Calculated properties

Formula	Symmetry	System	measured	Method	Result
CsYMnSe3	Cmcm	-	-	r2SCAN meta-GGA	density 4.56 g/cm³; energy above competing phases -9 meV/atom; cohesive energy 4.30 eV/atom
Cs2TlICl4	P4/mmm	-	-	HSE06 hybrid DFT	calculated least direct gap 2.69 eV
orthorhombic YOsP	No. 62	-	-	r2SCAN meta-GGA	net magnetic moment 0.00 μB per atom
RbXeF5	Cm	-	-	r2SCAN meta-GGA	density 3.98 g/cm³; energy above competing phases 6 meV/atom; cohesive energy 2.15 eV/atom
rhombohedral Hf2Nb2N3	No. 166	-	-	r2SCAN meta-GGA	volume 12.6 Å³ per atom
rhombohedral Y5Hf2C2N5	No. 166	spin-paired calculation	-	r2SCAN meta-GGA	volume 14.1 Å³ per atom
monoclinic K2MnVCl6	No. 14	-	-	DFT (PBE)	formation energy -1.49 eV per atom
triclinic Zr2WO7	No. 2	-	-	DFT (PBE)	net magnetic moment 0.00 μB per atom
Li2CrPO4F2	P21	-	-	a learned potential, which relaxed it where DFT didn't	volume, as a learned potential alone relaxes it 10.72 Å³ per atom; formation energy, as a learned potential alone relaxes it -2.622 eV per atom; energy above rivals, as a learned potential alone relaxes it 162 meV per atom
orthorhombic Li4SiO4	No. 63	-	-	HSE06 hybrid DFT	calculated band gap 7.35 eV
monoclinic KCrP2Se7	No. 5	double counting: following, kelvin: 600	-	PBEsol+DMFT at 600 K, paramagnetic	gap of the paramagnet by DMFT 1.6 eV; paramagnet's largest lasting local moment along one axis by DMFT 3.2 μB; largest instantaneous local moment along one axis by DMFT 3.42 μB
cubic CsInCl3	No. 225	-	-	DD-r²SCANH with spin-orbit coupling	excess of the least direct gap over the band gap by DD-r2SCANH 0.62 eV
hexagonal Ba3SnSiS7	No. 173	-	-	r2SCAN meta-GGA	volume 30.3 Å³ per atom
monoclinic Rb2AgCoCl6	No. 12	-	-	r²SCAN+U+rVV10	formation energy -1.39 eV per atom
triclinic Mn4F11	No. 2	-	-	r²SCAN+U	calculated band gap 0.29 eV
monoclinic Ti(SeO3)2	No. 4	-	-	HSE06 hybrid DFT	calculated least direct gap 4.24 eV
rhombohedral NaLuTe2	No. 166	-	-	r²SCAN+rVV10	net magnetic moment 0.00 μB per atom
orthorhombic RaCu4SnSe4	No. 38	-	-	HSE06 hybrid DFT	volume 23.3 Å³ per atom
triclinic CuSeO4·H2O	No. 2	-	-	r²SCAN+rVV10	largest atomic moment 0.73 μB; magnetisation 0.00 T; lead of parallel spins over the best other order -5 meV per magnetic atom
cubic Rb2CoCl6	No. 225	-	-	r²SCAN+U+rVV10	formation energy -1.31 eV per atom
tetragonal Fe8Co7Rh3	No. 127	-	-	r2SCAN meta-GGA	formation energy -0.19 eV per atom
monoclinic Mn2Al2O5(OH)3	No. 6	-	-	r²SCAN+rVV10	volume 7.8 Å³ per atom
triclinic As4TeSe5	No. 2	-	As2Se2.5Te0.5 (alloy, amorphous): optical gap 1.13 eV (298 K, photon energy where absorption coefficient is about 8 cm-1, optical transmission)	r²SCAN+rVV10	calculated band gap 1.34 eV
RbPb2Cl5	I4/mcm	-	-	r²SCAN+rVV10	formation energy -1.69 eV per atom